Cd1 Hg1 In1 O14 Ta3 Tl2 in C2/c, #15
functional: G0W0@r2SCAN
computed E_g (G0W0): 2.37 eV